Computed values

LDA on r²SCAN+rVV10 geometries run on freestanding (110)-oriented tetragonal HfO2 (P42/nmc) thin film with a thickness of 2 cation layers, indexed on a 3.6 × 3.6 × 5.2 Å cell, with 2 × (O replaced by 2 F) on each face per 26 Å² cell (remark: not checked against measurements; the film left that phase as it relaxed, and what it became depends on the search) finished: area-normalized excess energy ΔE/2A (average of both faces, relative to the crystal and free HF and H2O at 0 K) = -1.595 J/m^2, excess energy over the bulk monoclinic (P21/c) polymorph and free HF and H2O molecules at 0 K = -1179.8 meV per cation, absolute difference in E_vac between the top and bottom surfaces = 0.00 eV
r²SCAN on r²SCAN+rVV10 geometries run on vacuum-separated ZrO2 (111) slab containing 5 cation planes and constructed from the non-centrosymmetric orthorhombic structure (space group Pca2_1), polar axis c, with 1 × (O replaced by 2 F) on each face per 46 Å² cell (remark: not checked against measurements; includes the effect of the field from its faces' net charge; it may have no barrier to the lower form; only metastable) finished: area-normalized excess energy ΔE/2A (average of both faces, relative to the crystal and free HF and H2O at 0 K) = 0.505 J/m^2, excess energy over the bulk monoclinic (P21/c) polymorph and free HF and H2O molecules at 0 K = 194.3 meV per cation, reaction energy relative to the bare film per O replaced by 2 F, consuming HF and releasing H2O (negative if favorable) = -2.408 eV